First-principles data

When AsSSc3 [P21/m] is calculated with DFT (LDA), the average DOS within approximately ±0.2 eV of the Fermi level is 0.650 states/eV per atom.
We ran SOGGA on Mo4NbW2 [C2/m] and found that its average DOS within approximately ±0.2 eV of the Fermi level is 0.480 states/eV per atom.